Simulation summary

We ran r2SCAN+rVV10 on the reaction GeCl3* + H* → GeCl2* + HCl(g) (elimination from an adsorbed fragment; the group's Cl leaves with the other site's H) at neighbouring atoms of two dimers in one row (Ge-GeCl3 and Ge-H) on H/Ge(001)-(2×1), H-covered everywhere but the reaction site (lateral cell area of 2.56 nm²) (remark: not checked against measurements) and found that its activation barrier is 2.12 eV.

When the reaction O-AlMe(OiPr)* + NH3 → O-AlMe(NH2)* + iPrOH (co-reactant's ligand exchange; following O-H* + AlMe2(OiPr) → O-AlMe(OiPr)* + CH4; the grafted Al is bonded to one O and one OH of the surface) on α-cristobalite SiO<sub>2</sub>(101) with a single-silanol surface concentration of 4.9 × 10¹⁴ cm⁻² (lateral cell size 1.63 nm²) is calculated with RPBE//r2SCAN+rVV10 (remark: r2SCAN+rVV10 missed its lab check on barriers), the activation barrier (from the adsorbed state) is 0.85 eV, the transition-state energy (relative to the separated reactants) is 0.22 eV and the reverse barrier (from the adsorbed products) is 0.09 eV.

When the breaking of the Si-O bond in a cluster model of SiO<sub>2</sub>, Si(OH)<sub>2</sub>F-OSiH<sub>3</sub>, on reaction with HF<sub>2</sub>⁻ in the aqueous phase (plus 2 explicit H2O, etchant conc. 1 M, proceeding associatively) is calculated with r2SCAN-D4/SMD//B3LYP-D4 (remark: this method missed its lab check; the change with temperature is unreliable; rough, as its top isn't a saddle), the log10 of the Eyring rate per bond in s⁻¹ (80 °C, 1 mol/L of etchant) is 8.0.

We ran r2SCAN on an O atom (bonded to 3 In and 1 Ga at 1.86 to 2.36 Å) in amorphous In-Ga-Zn-O (In:Ga:Zn = 10:1:1) (melt-quench model no. 5, without defects) (remark: such values missed their lab check; a learned potential made the glass) and found that its quadrupole coupling C_Q of ¹⁷O is 2.41 MHz and its field-gradient asymmetry η is 0.89.

We ran DD-PBE0 on HSE06 geometries on B on Al's site next to O on N's site in wurtzite AlN (P63mc) (charge 0, spin 1/2, about Cs symmetry, nucleus: Al with 4 N at 1.88 to 1.93 Å and 1 B at 2.46 Å, 2.46 Å from the atom with the most spin, mean of 2 alike) and found that its quadrupole coupling eQVzz/h of ²⁷Al is -2.31 MHz and its net spin on the atom (in its Voronoi cell) is 0.068 electrons.

When a surface W atom (bonded to 10 W, and to N of the adsorbate; 0.1 Å above the adsorbate-free surface's top heavy atom) beside intact adsorbed SiMe3(NEt2) on W(110) (clean surface) (adsorbed at a surface density of 0.88 × 10¹⁴ per cm²) is calculated with r2SCAN+rVV10, the shortest bond length W-W is 2.73 Å, the longest bond length W-W is 3.21 Å and the bond length W-N (to the adsorbate) is 2.58 Å.

When AlH(CH3)Cl adsorbed on Al-terminated Ni2Al3(10-11) is calculated with rev-vdW-DF2, the zero-point energy change on adsorption is 0.03 eV, the net Bader charge on the adsorbate is -1.20 e, the work function change on adsorption (one adsorbate per 1.21 nm²) is 0.23 eV and the highest harmonic wavenumber of the adsorbate is 3011 cm-1.

When a C atom (in C5H2F6O2; bonded to H and 2 C) of reacted hexafluoroacetylacetone (enol) (inserted into a surface Si-Si bond) on Si(100)-(2×1):F with F–Si–Si–F dimers (adsorbed at a surface density of 0.85 × 10¹⁴ per cm²) is calculated with HSE06 ΔSCF on r2SCAN+rVV10 geometries (remark: not checked against measurements; other products may be lower), the core-level C 1s binding-energy shift (relative to C bonded to H and 2 C in gaseous Hhfac) is -1.38 eV.

When CH<sub>3</sub>CH<sub>2</sub>I* dissociation to C<sub>2</sub>H<sub>5</sub>* and I* on the Rh(111) surface at a Cp precoverage of 1.9 nm⁻² (lateral cell area: 1.57 nm²) is calculated with rev-vdW-DF2 (remark: this method missed its lab check on clean surfaces' barriers; the clean surface's cell may differ in width), the energy of the transition state less that on the clean surface, both relative to the gas is 0.19 eV.

We ran PBEsol on a single Cr adatom on Al(110) (remark: the same calculation in r2SCAN+rVV10 missed its lab check on metal adatoms; the adatom is metastable, as it's lower once it enters or rearranges the surface) and found that its adsorption energy from the free atom (negative if bound) is -3.306 eV.

When V_O + H near the interface of a-HfO<sub>2</sub> on a-SiO<sub>2</sub> (distance from interface 1 into the amorphous HfO<sub>2</sub>: 2.7 Å) is calculated with HISS (remark: one site in one model; not checked against measurements), the binding energy (positive if bound) relative to a free H atom (charge +1 before and after) is 3.66 eV and the binding energy (positive if bound) relative to a free H atom (charge 0 before and after) is 2.92 eV.

When SiGe (F-43m) with Zn on 3.12% of the Si sites (7.3×10²⁰ cm⁻³) (ordered alloy, periodic array of neutral dopants, at the undoped r2SCAN lattice, no spin-orbit coupling) is calculated with TASK on r2SCAN geometries (remark: not checked against measurements), the number of free holes per dopant is 2.

When osmium diffusion by exchange with a vacancy in hexagonal NbN (P-6m2) (substitutional on the N site, paired with V_N) is calculated with optB86b-vdW on r2SCAN geometries (remark: the same calculation in r2SCAN missed its lab check; may not be converged with the cell's size), the activation energy of diffusion at a fixed vacancy concentration is 1.30 eV.

When SiI<sub>2</sub>N(CH<sub>3</sub>)<sub>2</sub>* → SiIN(CH<sub>3</sub>)<sub>2</sub>* + I* on Si-terminated HfSi(210) (b < c < a) is calculated with RPBE//rev-vdW-DF2 (remark: no saddle, as the path falls straight to the products), the energy of the proposed path's top above the adsorbed reactant is 0.07 eV.

When the reactant complex of the gas-phase abstraction Ni(Me-amd)2 + OH → Ni(CH3NC(CH3)NCH2)(Me-amd) + H2O (doublet; Me-amd: N,N'-dimethylacetamidinate) is calculated with ωB97X-D3(BJ), the C-H distance (bond that the reaction breaks) is 1.10 Å, the C-H Mayer bond order (bond that the reaction breaks) is 0.95, the O-H distance (bond that the reaction forms) is 2.56 Å and the O-H Mayer bond order (bond that the reaction forms) is 0.00.

When V_O near the SiO<sub>2</sub>/Si<sub>0.75</sub>Ge<sub>0.25</sub>(001) interface, Si<sub>0.75</sub>Ge<sub>0.25</sub> strained to Si (5.7 Å into the amorphous SiO2 from interface 1, total charge 0, reaction: Si-Si + NH3 → Si-NH2 + H-Si) is calculated with HSE06 (remark: one path at one site in one model; an end point may not be fully relaxed; may include a change elsewhere in the stack; the path dips below its start; not checked against measurements), the forward barrier is 1.08 eV and the reaction energy (final less initial state) is -1.13 eV.

We ran rev-vdW-DF2 on an ordered monolayer of the thiol C11H24S (R-SH → RS* + ½ H2, R = undecyl) on unmodified iridium (111) (surface density 4.49 molecules per nm², 2 in each cell) and found that its number of gauche bonds in the tails is 0 per cell, its mean number of bonds to the surface is 2.5 per molecule and its mean bond length from the molecule's S to the surface's Ir is 2.46 Å.

When ZnEt2 adsorbed on bare monoclinic ZrO2(001) (molecular adsorption, coverage 0.93 nm⁻²) is calculated with HSE06-D3//r2SCAN+rVV10 (remark: not checked against measurements; the surface is metastable, as it has a lower form), the adsorption energy (negative if bound) is -1.92 eV.

We ran r2SCAN on HSE06 geometries on Ge on Al's site next to Mg on Al's site in alpha-Al2O3 (R-3c) (charge -1, spin 1/2, about C3 symmetry, nucleus: Ge with 6 O at 2.02 to 2.04 Å, part of the defect and with the most spin) (remark: this charge is never the stable one) and found that its quadrupole coupling eQVzz/h of ⁷³Ge is 7.74 MHz and its net spin on the atom (in its Voronoi cell) is 0.401 electrons.

We ran ωB97M-V/SMD//B3LYP-D4 on the second transition state in the aqueous cleavage of the Ge-O bond of GeF3-OSiH3 (a cluster model of SiGe's oxide) by HF (3 further explicit waters, etchant at 1 mol/L, associative path; at this point: Ge-O forms and H transfer) and found that its Ge-O Wiberg bond order (bond to the leaving group) is 0.68, its intrinsic atomic orbital charge on the central Ge is 1.91 e, its intrinsic atomic orbital charge on the leaving O is -0.96 e and its Ge-O Wiberg bond order (forming bond) is 0.03.

We ran optB86b-vdW on r2SCAN geometries on silicon diffusion by exchange with a vacancy in cubic AlOs (Pm-3m) (substitutional on the Al site, paired with V_Al) (remark: not checked against measurements; an upper bound; activation energies built on it missed their lab check) and found that its migration barrier (in all three dimensions) is 3.45 eV and its top of the highest hop in which the guest moves (above the lowest guest-vacancy pair) is 3.00 eV.

We ran PBEsol on HSE06 geometries on a defect pair of lanthanum on the hafnium site and tantalum on the hafnium site in ZrHfO<sub>4</sub> (Pc) (polar orthorhombic phase, alternating Hf/Zr (001) layers, charge state +1, S = 1/2, approximately C1 symmetry) (remark: a lower, rearranged state exists) and found that its net spin on all the Hf atoms is -0.01 electrons, its net spin on all the La atoms is 0.04 electrons, its net spin on all the O atoms is 0.98 electrons, its net spin on all the Ta atoms is 0.00 electrons and its net spin on all the Zr atoms is 0.00 electrons.

We ran HSE06 on r2SCAN geometries on a Ga atom (bonded to 4 O at 1.83 to 1.89 Å) (the higher in coupling of 2 such) in a-GaZnO (Ga:Zn = 5:1) (melt-quench model no. 3, without defects) (remark: such values missed their lab check; a learned potential made the glass) and found that its quadrupole coupling C_Q of ⁷¹Ga is 23.7 MHz.

When the gas-phase dissociation FeCpEt(CO)2 → FeCpEt(CO) + CO is calculated with PBE0-D3(BJ)//ωB97X-D3(BJ) (remark: not checked against measurements; a ground state's spin is unsure), the bond dissociation energy at 0 K is 1.42 eV.